Computed values

Task: estimate the PBEsol result for SmCo2In (space group Pmma).
Answer: plasma energy (carriers by spin, each) 1.8 eV, states at Fermi level (carriers by spin, each) 0.70 per eV per atom, electron phonon coupling lambda (carriers by spin, each) 1.41 and transport electron phonon coupling (carriers by spin, each) 1.11